DFT results

wurtzite AlN (space group P63mc), B on Al's site next to interstitial N, charge 0, spin 1/2, about Cs symmetry, nucleus: Al with 4 N at 1.86 to 1.88 Å, 2.93 Å from the atom with the most spin by r2SCAN on HSE06 geometries → aluminum-27 nuclear quadrupole coupling eQV_zz/h 5.28 MHz, N↑ − N↓ in the atom's Voronoi cell 0.002 electrons